Formula; Symmetry; Functional; Result
Na6IrO6; R-3; r2SCAN; "5d-projected electron count per Ir site in the occupied bands 6.1; occupied Ir 5d band center relative to the valence band maximum -4.68 eV; 2p-projected electron count per O site in the occupied bands 5.1; occupied O 2p band center relative to the valence band maximum -2.12 eV"
Ta3TeI4Cl3; P3m1; r2SCAN+rVV10; "5p-projected electron count per I site in the occupied bands 5.2; occupied I 5p band center relative to the valence band maximum -2.90 eV; 3p-projected electron count per Cl site in the occupied bands 5.2; occupied Cl 3p band center relative to the valence band maximum -5.19 eV"